DFT results

| Crystal | Space group | System | Theory | Isomer shift against InSb (Sb) [mm/s] | Quadrupole coupling (Sb) [mm/s] | Field gradient Vzz (Sb) [×10²¹ V/m²] | Field gradient's asymmetry (Sb) |
|---|---|---|---|---|---|---|---|
| tetragonal VNiSb | P4/nmm | 121Sb nuclear gamma resonance (NGR) spectrum | r2SCAN meta-GGA | 1.39 | 4.25 | -9.69 | 0.00 |